Computed values

MVS gives ZrSi2 (zirconium disilicide) in Cmcm, orthorhombic (+2.25% uniaxial strain along [100]) (remark: doubtful: the k-mesh, or the interpolation on it, may be too coarse) a density of electronic states g(E) within roughly 0.2 eV on either side of the Fermi level of 0.238 states/eV per atom.